Lu2Si2O7 (space group P21/c); DFT-HSE06; lattice constant a: 4.709 Å; lattice constant b: 10.66 Å; lattice constant c: 5.511 Å; density: 6.258 g/cm³; mean distance to the nearest neighbour: 1.731 Å; β of the conventional cell: 96.24 ° [expt.: Lu2Si2O7 (thortveitite type, monoclinic, C2/m): density = 6.23 g/cm³]
Hg3MgO2S2 (space group C2, no. 5); DFT-HSE06; calculated band gap: 0.6 eV
BeAg2SnS4 (space group I-4), (100) surface, 14.1 Å film; DFT-r2SCAN; ionization potential: 5.6 eV
MoO2Cl2 (space group Pmc21, no. 26), sheet, 2 monolayers; LAK; ionization potential: 8.5 eV
AlAg4Sc5 (space group P4/mmm, no. 123); DFT-PBEsol; formation energy: -0.3 eV/atom
SnAu8 (space group I4/mmm, no. 139); DFT (LDA) (remark: doubtful: it includes the strain energy of another functional's geometry); formation energy: 0.0 eV/atom
LaCsTe2 (space group R3m, no. 160); HISS; calculated band gap: 2.6 eV
Pt3TeS2Se3 (space group P3m1, no. 156), neutral selenium-site vacancy (VSe) (site 1 of 3), relative to the pure elements, supercell of 36 atoms; optB88-vdW (remark: doubtful: it includes the strain energy of another functional's geometry); formation energy: 1.3 eV
TiHfSe3Te (space group P21/m, no. 11); optB86b-vdW (remark: doubtful: the average over energy may be far from the value at the Fermi level itself, and can even change the other way); density of states within about 0.4 eV of the Fermi level: 0.399 states/eV per atom
Hf5CN4 (space group I4/mmm, no. 139); DFT-PBEsol (remark: without LO-TO splitting); highest zone-center phonon: 593 cm-1
ZnHg2Cd2S5 (010) (space group Cm, no. 8), 4.1 Å thick film; optB88-vdW; electron affinity: 4.0 eV
Rh3MnZr4 (space group P4/mmm, no. 123); MACE-MPA-0 (machine-learned potential) (remark: without LO-TO splitting); highest zone-center phonon: 201 cm-1